First-principles data

Q: What does r2SCAN+rVV10 give for the (010) surface of Sc2InO (Cmcm)?
A: The surface formation energy is 1.2 J m-2.